First-principles data

PBEsol on HSE06 geometries run on elemental silicon, gold-boron pair (AuSi–BSi), charge 0, spin 1, about C1 symmetry, nucleus: Si with 4 Si at 2.35 to 2.39 Å, 3.6 Å from the atom with the most spin (remark: the ground state is unsure) finished: net spin on the atom (in its Voronoi cell) = 0.043 electrons